DFT results

orthorhombic Nb5B6 [Cmmm], with lattice parameters ordered a < b | r2SCAN with spin–orbit coupling (remark: not checked against measurements) | total Fermi surface area, summed over both spins: 24.1 Å⁻² | mean Fermi velocity v_F: 6.50 ×10⁵ m/s | Fermi-level DOS per atom: 0.269 states/(eV atom)